## NaBrO2·3H2O (P-1), holes
r2SCAN+SOC results
remark: The holes are so heavy that they may hop rather than move in bands, which the calculation assumes
absolute Seebeck coefficient S(T = 900 K) at doping level N = 1e+18 cm⁻³: 776 μV/K
absolute Seebeck coefficient S(T = 900 K) at doping level N = 1e+19 cm⁻³: 578 μV/K
absolute Seebeck coefficient S(T = 900 K) at doping level N = 1e+20 cm⁻³: 379 μV/K
absolute Seebeck coefficient S(T = 900 K) at doping level N = 1e+21 cm⁻³: 181 μV/K

## Bi2GeSe4 (R-3m), conduction electrons
r2SCAN+SOC results
remark: The undoped crystal's own electrons and holes change the coefficient by 10 μV/K or more up to 10¹⁹ per cm³ at 600 K and up to 10¹⁹ at 900 K, and the second set's often at heavier doping and lower temperature too. Those values, of which some even have their sign reversed, hang on the gap, and on giving electrons and holes the same relaxation time. r2SCAN usually makes a gap too narrow. HSE06 gives these bands a gap of 0.33 eV
absolute Seebeck coefficient S(T = 900 K) at doping level N = 1e+18 cm⁻³: 30 μV/K
absolute Seebeck coefficient S(T = 900 K) at doping level N = 1e+19 cm⁻³: -56 μV/K
absolute Seebeck coefficient S(T = 900 K) at doping level N = 1e+20 cm⁻³: -143 μV/K

## CdC6O4Cl2·3H2O (C2/c), electrons
r2SCAN+SOC results
remark: The undoped crystal's own electrons and holes change the coefficient by 10 μV/K or more up to 10¹⁸ per cm³ at 900 K, and the second set's often at heavier doping and lower temperature too. Those values hang on the gap, and on giving electrons and holes the same relaxation time. r2SCAN usually makes a gap too narrow. HSE06 gives these bands a gap of 2.11 eV; The electrons are so heavy that they may hop rather than move in bands, which the calculation assumes
absolute Seebeck coefficient S(T = 900 K) at doping level N = 1e+18 cm⁻³: -556 μV/K
absolute Seebeck coefficient S(T = 900 K) at doping level N = 1e+19 cm⁻³: -546 μV/K
absolute Seebeck coefficient S(T = 900 K) at doping level N = 1e+20 cm⁻³: -350 μV/K
absolute Seebeck coefficient S(T = 900 K) at doping level N = 1e+21 cm⁻³: -144 μV/K

## TaO2 (I4_1/a), conduction electrons
r2SCAN+SOC results
remark: The undoped crystal's own electrons and holes change the coefficient by 10 μV/K or more up to 10¹⁹ per cm³ at 600 K and up to 10²⁰ at 900 K, and the second set's often at heavier doping and lower temperature too. Those values hang on the gap, and on giving electrons and holes the same relaxation time. r2SCAN usually makes a gap too narrow. HSE06 gives these bands a gap of 1.07 eV
absolute Seebeck coefficient S(T = 900 K) at doping level N = 1e+18 cm⁻³: -242 μV/K
absolute Seebeck coefficient S(T = 900 K) at doping level N = 1e+19 cm⁻³: -254 μV/K
absolute Seebeck coefficient S(T = 900 K) at doping level N = 1e+20 cm⁻³: -265 μV/K
absolute Seebeck coefficient S(T = 900 K) at doping level N = 1e+21 cm⁻³: -133 μV/K

## Al2SnO4 (Ama2), holes
r2SCAN+SOC results
absolute Seebeck coefficient S(T = 900 K) at doping level N = 1e+18 cm⁻³: 821 μV/K
absolute Seebeck coefficient S(T = 900 K) at doping level N = 1e+19 cm⁻³: 622 μV/K
absolute Seebeck coefficient S(T = 900 K) at doping level N = 1e+20 cm⁻³: 424 μV/K
absolute Seebeck coefficient S(T = 900 K) at doping level N = 1e+21 cm⁻³: 227 μV/K

## Ca3GaN3 (P6_3/m), hole carriers
r2SCAN+SOC results
remark: The undoped crystal's own electrons and holes change the coefficient by 10 μV/K or more up to 10¹⁸ per cm³ at 900 K, and the second set's often at heavier doping and lower temperature too. Those values hang on the gap, and on giving electrons and holes the same relaxation time. r2SCAN usually makes a gap too narrow. HSE06 gives these bands a gap of 1.86 eV
absolute Seebeck coefficient S(T = 900 K) at doping level N = 1e+18 cm⁻³: 763 μV/K
absolute Seebeck coefficient S(T = 900 K) at doping level N = 1e+19 cm⁻³: 589 μV/K
absolute Seebeck coefficient S(T = 900 K) at doping level N = 1e+20 cm⁻³: 391 μV/K
absolute Seebeck coefficient S(T = 900 K) at doping level N = 1e+21 cm⁻³: 198 μV/K

## rock-salt KI, hole carriers
r2SCAN+SOC results
absolute Seebeck coefficient S(T = 900 K) at doping level N = 1e+18 cm⁻³: 767 μV/K
absolute Seebeck coefficient S(T = 900 K) at doping level N = 1e+19 cm⁻³: 569 μV/K
absolute Seebeck coefficient S(T = 900 K) at doping level N = 1e+20 cm⁻³: 372 μV/K
absolute Seebeck coefficient S(T = 900 K) at doping level N = 1e+21 cm⁻³: 187 μV/K

## ThSe3 (P2_1/m), hole carriers
HSE06+SOC results
absolute Seebeck coefficient S(T = 900 K) at doping level N = 1e+18 cm⁻³: 777 μV/K
absolute Seebeck coefficient S(T = 900 K) at doping level N = 1e+19 cm⁻³: 578 μV/K
absolute Seebeck coefficient S(T = 900 K) at doping level N = 1e+20 cm⁻³: 380 μV/K
absolute Seebeck coefficient S(T = 900 K) at doping level N = 1e+21 cm⁻³: 184 μV/K

## AgCd2InSe4 (I-42m), conduction electrons
r2SCAN+SOC results
remark: The undoped crystal's own electrons and holes change the coefficient by 10 μV/K or more up to 10¹⁸ per cm³ at 900 K, and the second set's often at heavier doping and lower temperature too. Those values hang on the gap, and on giving electrons and holes the same relaxation time. r2SCAN usually makes a gap too narrow. HSE06 gives these bands a gap of 1.13 eV
absolute Seebeck coefficient S(T = 900 K) at doping level N = 1e+18 cm⁻³: -307 μV/K
absolute Seebeck coefficient S(T = 900 K) at doping level N = 1e+19 cm⁻³: -163 μV/K

## InS (Pnnm), hole carriers
HSE06+SOC results
absolute Seebeck coefficient S(T = 900 K) at doping level N = 1e+18 cm⁻³: 651 μV/K
absolute Seebeck coefficient S(T = 900 K) at doping level N = 1e+19 cm⁻³: 454 μV/K
absolute Seebeck coefficient S(T = 900 K) at doping level N = 1e+20 cm⁻³: 262 μV/K
absolute Seebeck coefficient S(T = 900 K) at doping level N = 1e+21 cm⁻³: 113 μV/K

## TiNb2O7 (Cm), holes
HSE06+SOC results
remark: The holes are so heavy that they may hop rather than move in bands, which the calculation assumes
absolute Seebeck coefficient S(T = 900 K) at doping level N = 1e+18 cm⁻³: 766 μV/K
absolute Seebeck coefficient S(T = 900 K) at doping level N = 1e+19 cm⁻³: 568 μV/K
absolute Seebeck coefficient S(T = 900 K) at doping level N = 1e+20 cm⁻³: 369 μV/K
absolute Seebeck coefficient S(T = 900 K) at doping level N = 1e+21 cm⁻³: 167 μV/K

## YbCuBi (P6_3mc), hole carriers
r2SCAN+SOC results
remark: The undoped crystal's own electrons and holes change the coefficient by 10 μV/K or more up to 10²¹ per cm³ at 300 K, up to 10²¹ at 600 K and up to 10²¹ at 900 K, and the second set's often at heavier doping and lower temperature too. Those values, of which some even have their sign reversed, hang on the overlap, and on giving electrons and holes the same relaxation time. r2SCAN can close a real gap. HSE06 gives these bands no gap
absolute Seebeck coefficient S(T = 900 K) at doping level N = 1e+18 cm⁻³: -73 μV/K
absolute Seebeck coefficient S(T = 900 K) at doping level N = 1e+19 cm⁻³: -73 μV/K
absolute Seebeck coefficient S(T = 900 K) at doping level N = 1e+20 cm⁻³: -73 μV/K
absolute Seebeck coefficient S(T = 900 K) at doping level N = 1e+21 cm⁻³: -79 μV/K

## Cu2CdSiS4 (I-42m), conduction electrons
HSE06+SOC results
absolute Seebeck coefficient S(T = 900 K) at doping level N = 1e+18 cm⁻³: -453 μV/K
absolute Seebeck coefficient S(T = 900 K) at doping level N = 1e+19 cm⁻³: -260 μV/K
absolute Seebeck coefficient S(T = 900 K) at doping level N = 1e+20 cm⁻³: -105 μV/K

## SiSe (Cmc21), holes
HSE06+SOC results
absolute Seebeck coefficient S(T = 900 K) at doping level N = 1e+18 cm⁻³: 569 μV/K
absolute Seebeck coefficient S(T = 900 K) at doping level N = 1e+19 cm⁻³: 442 μV/K
absolute Seebeck coefficient S(T = 900 K) at doping level N = 1e+20 cm⁻³: 248 μV/K
absolute Seebeck coefficient S(T = 900 K) at doping level N = 1e+21 cm⁻³: 82 μV/K

## YWB4 (Pbam), conduction electrons
HSE06+SOC results
absolute Seebeck coefficient S(T = 900 K) at doping level N = 1e+18 cm⁻³: -61 μV/K
absolute Seebeck coefficient S(T = 900 K) at doping level N = 1e+19 cm⁻³: -150 μV/K
absolute Seebeck coefficient S(T = 900 K) at doping level N = 1e+20 cm⁻³: -293 μV/K
absolute Seebeck coefficient S(T = 900 K) at doping level N = 1e+21 cm⁻³: -129 μV/K

## Sn2GeF6 (P-1), hole carriers
r2SCAN+SOC results
absolute Seebeck coefficient S(T = 900 K) at doping level N = 1e+18 cm⁻³: 744 μV/K
absolute Seebeck coefficient S(T = 900 K) at doping level N = 1e+19 cm⁻³: 545 μV/K
absolute Seebeck coefficient S(T = 900 K) at doping level N = 1e+20 cm⁻³: 347 μV/K
absolute Seebeck coefficient S(T = 900 K) at doping level N = 1e+21 cm⁻³: 148 μV/K